Computed values

* thallium vanadium oxide Tl₂VO₃ (Pnma, no. 62): Boltzmann equation in the hybrid HSE06 proportion of lattice thermal conductivity due to interband phonon tunnelling at room temperature (Boltzmann transport, HSE06) 30.80 %, average phonon broadening relative to mode frequency at room temperature from the BTE with the HSE06 hybrid functional 6.39 %
* Au5Zn4Al (P4/mmm): r²SCAN modulus of elasticity in shear 22 GPa, modulus of elasticity 63 GPa
* holmium cobalt boride HoCo₃B₂ (P6/mmm, no. 191): r²SCAN D_calc 9.50 g cm⁻³, E_hull (compound itself excluded from the hull) 14 meV atom⁻¹, total DOS at the Fermi energy 0.31 per eV per atom
* lanthanum yttrium oxide La₃YO₆ (R-3, no. 148): r²SCAN atomic volume 18 Å^3/atom
* Co₅FeW₃Ti₃CaNa₂As₉ (P31m, no. 157), temperature: 300: Boltzmann equation in PBEsol PBEsol-BTE ⟨κ_lat⟩ at room temperature 6.57 W/m·K, lowest directional κ_L at room temperature from the PBEsol phonon Boltzmann transport equation 2.01 W/m·K, ratio of highest to lowest directional lattice thermal conductivity at room temperature from the Boltzmann transport equation with PBEsol 4.39, phonon ⟨Γ/ω⟩ at room temperature (PBEsol, BTE) 0.80 %, coherence fraction κ_C/κ_L at room temperature (PBEsol, BTE) 7.76 %
* Cu5Si3 (P63/mcm): r²SCAN magnetic moment 0.0 μB per atom
* rock-salt ScN (Fm-3m): r²SCAN's bands fitted to HSE06's (with spin-orbit coupling) E_g of the adopted band structure in HSE06 with spin-orbit interaction 0.89 eV
* scandium orthoniobate (I4₁md, no. 109): DD-RSH-CAM with spin-orbit coupling calculated DD-RSH-CAM minimum direct gap minus fundamental gap 0.17 eV
* Gd₂Po₄O₁₁ (C2/c, no. 15): r²SCAN (remark: the magnetic order is undecided) maximum magnetic moment on an individual atom 6.86 μB, μ_0M 0.00 T, energy of the lowest non-ferromagnetic order relative to the ferromagnetic state -1 meV per magnetic atom
* sodium scandium sulfide NaScS₂ (R-3m, no. 166), (10-17) surface: r²SCAN surface energy σ 0.6 J/m^2
* silver zinc selenide AgZnSe₂ (P-4m2, no. 115): r²SCAN modulus of elasticity in shear 14 GPa, modulus of elasticity 38 GPa
* silver cadmium gallium telluride AgCdGaTe₃ (Cm, no. 8), temperature: 300: HSE06 lattice thermal conductivity along the c axis at room temperature (BTE, HSE06) 2.18 W/m·K